Calculated properties

(010) TaTiO₄ surface in Cmmm, 13.6 Å film by SevenNet-0 (machine-learned potential) → surface energy σ 0.56 J m-2
(010) InGa₂Sb₃ surface in Cm, 6.7 Å film by r2SCAN → surface energy σ 0.54 J m-2
(100) PdNiGeSi surface in Pmn2₁, 5.1 Å film by SevenNet-0 (machine-learned potential) → surface energy σ 0.91 J m-2
TiWN2 in P-6m2, (11-20) surface, 7.1 Å film by PBE (remark: doubtful: it includes the strain energy of another functional's geometry) → surface energy σ 2.88 J m-2
(0001) beta-Sn₃N₄ surface, 6.9 Å film by PBE (remark: doubtful: it includes the strain energy of another functional's geometry) → surface energy σ 1.25 J m-2
(111) Mg₃Sc surface in Pm3̄m, 5.2 Å film by r2SCAN (remark: doubtful: it includes the strain energy of another functional's geometry) → surface energy σ 0.91 J m-2
(001) rock-salt InAs surface, 8.5 Å film by PW91 → surface energy σ 0.39 J m-2 [measured: InAs (F-43m): surface energy 0.43 J/m² (single crystal, (110) face, indentation)]
(112̄0) InGaZnO₄ surface in R3m, 6.7 Å film by LDA (remark: doubtful: it includes the strain energy of another functional's geometry) → surface energy σ 1.38 J m-2